Computed values

HSE06 on r2SCAN geometries predicts that a Zn atom (bonded to 3 O; to 4 O without the defect; 2.99 Å from the defect) at an O vacancy holding one H (charge -1; as H on metal; the missing O was bonded to 2 Ga and 1 Zn; nearest metals Ga at 1.7 Å, Ga at 1.8 Å, Zn at 3.1 Å, Zn at 3.3 Å and In at 3.4 Å) in a-InGaZnO4 at a low density of 5.24 g/cm³ (remark: such values missed their lab check; a learned potential made the glass; metals trap two of the electrons, and in HSE06 such forms are almost never as stable as charge +1) has a ⁶⁷Zn quadrupolar coupling constant C_Q of 56.0 MHz. LAK on r2SCAN geometries gives a Zn atom (bonded to 4 O and 1 H; to 4 O without the defect; 1.88 Å from the defect) at an O vacancy holding one H (charge -1; as H on metal; the missing O was bonded to 1 In and 3 Zn; nearest metals Zn at 1.5 Å, Zn at 1.7 Å, Zn at 1.8 Å, Zn at 2.6 Å and Zn at 2.9 Å) in In-Zn-O in the amorphous phase (In:Zn at. ratio 1:3) (remark: such values missed their lab check; a learned potential made the glass; metals trap two of the electrons, and in HSE06 such forms are almost never as stable as charge +1) a ⁶⁷Zn quadrupolar coupling constant C_Q of -18.0 MHz. r2SCAN predicts that a Zn atom (bonded to 3 O and 1 H; to 4 O without the defect; 1.77 Å from the defect) at an O vacancy holding one H (charge +1; as H on metal; the missing O was bonded to 4 Zn; nearest metals Zn at 2.0 Å, Zn at 2.0 Å, Zn at 2.0 Å, Zn at 3.0 Å and Zn at 3.4 Å) in amorphous 1:1:4 indium-gallium-zinc oxide (remark: such values missed their lab check; a learned potential made the glass) has a ⁶⁷Zn quadrupolar coupling constant C_Q of -13.0 MHz and a η (EFG) of 0.62.